Task: estimate the r2SCAN + T-matrix and Boltzmann transport result for an Au dopant on an In site in bixbyite In2O3 (S6-symmetric In site, charge +2, no free-carrier scattering, 1e20 defects/cm³) (remark: this method missed its lab check on dopants that give free carriers).
Answer: lattice thermal conductivity at 300 K (with only the defect's mass change) 12.4 W/(m K)

Task: estimate the r2SCAN+rVV10 result for the nonpolar Pbcn phase of ZrO2 with 12.5% cation-site Sc and 6.25% anion-site F substitution (stress-free, one quasi-random Zr28Sc4O60F4 cell) (remark: not checked against measurements).
Answer: energy relative to the polar Pca21 phase 109.9 meV per formula unit

Task: estimate the r2SCAN+rVV10 result for La-doped m-Hf0.5Zr0.5O2 (P21/c), 6.25 cat% La, with 1.56% compensating O vacancies (clamped to the polar phase's (001) plane at 0% biaxial strain, in its own lowest orientation, one quasi-random Hf15Zr15La2O63 cell).
Answer: effective coordination number of La 6.1, mean bond length of La 2.362 Å, effective coordination number of Hf 6.6, mean bond length of Hf 2.128 Å, effective coordination number of Zr 6.6 and mean bond length of Zr 2.139 Å

Task: estimate the PBE0-D3(BJ) result for the gas-phase reaction GaF3(SMe2) → GaF3 + Me2S.
Answer: Ga-S distance to the leaving ligand in the reactant 2.390 Å, total Wiberg-Mayer bond order to the leaving ligand 0.54, relaxed force constant of the bond that breaks 99 N/m, Bader charge on the leaving ligand in the reactant 0.23 e and electronic dissociation energy to unrelaxed fragments 170 kJ/mol